Calculated properties

tetragonal La-Ag-Cu compound La5Ag4Cu(110) slab (P4/mmm), 10.4 Å film / r²SCAN / electron work function: 2.84 eV
Pt3Ag2, (0001) film, about 12 Å thick, with Ni for the outermost Pt / HSE06 (remark: doubtful) / electron work function: 4.96 eV
rhombohedral zinc indium sulfide (R3m), two-dimensional structure, 1 layer / v2-sregTM (remark: doubtful) / electron work function: 4.14 eV
tetragonal Fe-Sn compound Fe8Sn(100) slab (I4/mmm), 11.3 Å film / HSE06 (remark: doubtful) / electron work function: 3.69 eV
Cu-Zn compound Cu7Zn2, slab model of the (10-10) surface, about 12 Å thick, with Ag for the outermost Cu / rev-vdW-DF2 / electron work function: 4.94 eV
monoclinic AsBi3Te3(010) slab (P2_1/m), 6.5 Å film / BLYP / electron work function: 3.75 eV
Mn2Fe3Pd3Ni2 (P4mm), (110) surface, 7.6 Å film / PBEsol (remark: not the ground state) / electron work function: 4.61 eV
Ti-Mo compound Ti3Mo2, slab model of the (0001) surface, about 9 Å thick ({111} on the underlying cubic axes), with V for the outermost Ti / PBEsol / electron work function: 4.24 eV
YCo2Ga2 (I4/mmm), (100) surface, 8.0 Å film / LDA / electron work function: 4.44 eV
tetragonal Y-Pd-Ga compound Y2PdGa(110) slab (P4/mmm), 12.4 Å film / HISS / electron work function: 3.42 eV
monoclinic Sr-Y-Ni-Ga compound SrY2Ni4Ga2(110) slab (C2/m), 7.6 Å film / r²SCAN / electron work function: 3.36 eV
tetragonal Hf-Ti-Zn compound Hf4TiZn5(101) slab (P4/mmm), 12.6 Å film / LDA / electron work function: 3.58 eV
PdAuAl4 (P4/mmm), (101) surface, 6.9 Å film / r²SCAN / electron work function: 4.33 eV
monoclinic Ca-Au-In-Ga compound CaAuInGa(100) slab (C2/m), 10.4 Å film / PBEsol / electron work function: 3.20 eV
Ni3Cu2Ga (Cmmm), (100) surface, 11.0 Å film / r2SCAN+rVV10 / electron work function: 4.89 eV
SrFeCoSi2, (100) film, about 12 Å thick, with Ca for the outermost Sr / PBEsol / electron work function: 4.26 eV